Computed values

Q: What does r²SCAN give for eta-Ti3N2 (R-3m, No. 166)?
A: The ω_p is 2.80 eV, the √⟨v_F²⟩ is 3.09 ×10⁵ m/s, the ρ·λ is 20.6 ×10⁻¹⁶ Ω m², the lowest Drude plasma frequency is 2.50 eV, the highest plasma frequency ω_p in any direction is 3.31 eV and the ρλ product along the best axis is 16.0 ×10⁻¹⁶ Ω m².

Task: estimate the r2SCAN+rVV10 result for KCePdSe3 (P2_1/m, No. 11).
Answer: ω_p 1.36 eV, √⟨v_F²⟩ 2.82 ×10⁵ m/s, ρ·λ 75.4 ×10⁻¹⁶ Ω m², lowest Drude plasma frequency 0.18 eV, highest plasma frequency ω_p in any direction 2.32 eV and ρλ product along the best axis 25.9 ×10⁻¹⁶ Ω m²

Task: estimate the r²SCAN result for vanadium diphosphide (C2/m, No. 12).
Answer: ω_p 1.19 eV, √⟨v_F²⟩ 2.70 ×10⁵ m/s, ρ·λ 105 ×10⁻¹⁶ Ω m², lowest Drude plasma frequency 0.93 eV, highest plasma frequency ω_p in any direction 1.60 eV and ρλ product along the best axis 74.9 ×10⁻¹⁶ Ω m²

Task: estimate the r²SCAN result for Co2BeGe (Fm-3m, No. 225).
Answer: ω_p 4.65 eV, √⟨v_F²⟩ 5.40 ×10⁵ m/s and ρ·λ 13.5 ×10⁻¹⁶ Ω m²

Task: estimate the r²SCAN result for CaPd3Si2 (P6/mmm, No. 191).
Answer: ω_p 5.26 eV, √⟨v_F²⟩ 6.33 ×10⁵ m/s, ρ·λ 12.2 ×10⁻¹⁶ Ω m², lowest Drude plasma frequency 4.05 eV, highest plasma frequency ω_p in any direction 7.09 eV and ρλ product along the best axis 7.43 ×10⁻¹⁶ Ω m²

Q: What does r²SCAN give for Y3ScAu2 (Pmc2_1, No. 26)?
A: The ω_p is 2.17 eV, the √⟨v_F²⟩ is 2.34 ×10⁵ m/s, the ρ·λ is 27.0 ×10⁻¹⁶ Ω m², the lowest Drude plasma frequency is 1.93 eV, the highest plasma frequency ω_p in any direction is 2.36 eV and the ρλ product along the best axis is 24.9 ×10⁻¹⁶ Ω m².

Q: What does r²SCAN give for La2CrC2 (P4_2/mnm, No. 136)?
A: The ω_p is 1.54 eV, the √⟨v_F²⟩ is 2.51 ×10⁵ m/s, the ρ·λ is 60.6 ×10⁻¹⁶ Ω m², the lowest Drude plasma frequency is 0.85 eV, the highest plasma frequency ω_p in any direction is 1.79 eV and the ρλ product along the best axis is 47.0 ×10⁻¹⁶ Ω m².

Q: What does r²SCAN give for Ta3NbRu2 (Cmmm)?
A: The ω_p is 4.17 eV, the √⟨v_F²⟩ is 5.60 ×10⁵ m/s, the ρ·λ is 16.9 ×10⁻¹⁶ Ω m², the lowest Drude plasma frequency is 3.65 eV, the highest plasma frequency ω_p in any direction is 4.49 eV and the ρλ product along the best axis is 13.8 ×10⁻¹⁶ Ω m².